Computed values

compound, symmetry, case, theory, maximum first-shell bond length around silver [angstrom], strain component in the direction normal to (001) [%]
CsKAg2O4, C2, -3% biaxial strain in the (001) plane, DFT-r2SCAN, 2.017, 0.967
Ag2Al2STeSe2, C2, -1% biaxial strain in the (001) plane, DFT-r2SCAN, 2.785, 1.179